First-principles data

We ran SevenNet-l3i5 (machine-learned potential) on a Si_In center (site 2 of 2) in In2Ga4BP7 in Cm, No. 8 (substituted fraction x = 1/4) and found that its substitutional energy is -0.3 eV.
We ran r²SCAN on the (10-10) surface of Zr2Ni4ZnAl in P-3m1 (14.1 Å film) and found that its average distance from each atom to its closest neighbor is 2.456 Å, its slab thickness d between the centres of the outermost atoms is 12.66 Å and its closest atom–atom distance is 2.368 Å.
When a two-dimensional structure of SnPtS3Se in Cm, No. 8 (1-layer slab) is calculated with r2SCAN+D3(BJ) (remark: doubtful), the conduction band minimum below the vacuum level is 4.8 eV.
When CaY2TiP4 in P2/m, No. 10 is calculated with r²SCAN, the mean atomic volume is 21 A^3/atom.
When Nb2Si25C27 in I-4m2, No. 119 (middle dopant pair) is calculated with PET-OMat-S (machine-learned potential), the pair interaction energy (negative = attractive) is 0.022 eV.
When the (010) surface plane of InAl2AsSb2 in Imm2, No. 44 (t_film = 12.9 Å) is calculated with HISS+SOC, the calculated energy gap is 1.4 eV.
When the (110) surface plane of Mg2AuAg in Fm-3m, No. 225 (t_film = 18.5 Å) is calculated with r2SCAN+SOC, the workfunction is 4.1 eV.
We ran r²SCAN on a neutral Pb vacancy (next to 5 Se and 1 Te) in Pb5SSe3Te in I4mm (30-atom cell) and found that its calculated largest gap near EF is 0.781 eV and its calculated energy separation between the highest filled and lowest empty states is 0.000 eV.
We ran HSE on a S_i^0 center in Cd4SSe3 in Amm2, No. 38 (32 atoms per supercell) and found that its calculated largest gap near EF is 1.599 eV and its calculated energy separation between the highest filled and lowest empty states is 1.599 eV.
We ran rMS-RPBEl on the (110) surface plane of C54-TiSi2 (t_film = 4.1 Å) and found that its DOS near EF (about ±0.2 eV) is 0.385 states/eV per atom.
When a V_P^0 center (next to 4 In) in In3GaP3As in P3m1, No. 156 (32 atoms per supercell) is calculated with MS0 (remark: doubtful), the net spin magnetisation per cell is 0.443 μ_B and the highest spin moment of any atom is 0.039 μ_B.
We ran GGA-PBEsol on a Mn_Ni center in CoNi2Sn4 in R-3m, No. 166 (substituted fraction x = 1/8) (remark: doubtful) and found that its net spin magnetisation per cell is 2.497 μ_B.
We ran DFT-LDA on Y3AsSb2 in Fmmm, No. 69 and found that its mean atomic volume is 26 A^3/atom.
When the (10-10) surface plane of LaPdPb in P-62m, No. 189 (t_film = 6.7 Å) is calculated with GGA-PBEsol, the DOS near EF (about ±0.2 eV) is 0.871 states/eV per atom.
When HfAu5 in C2/m, No. 12 is calculated with r²SCAN, the DOS near EF (about ±0.4 eV) is 0.399 states/eV per atom.
We ran HSE on Sn substituting for Ta in a sheet of PtTa2Se6 (1 in 6) (remark: doubtful) and found that its substitutional energy is 3.6 eV.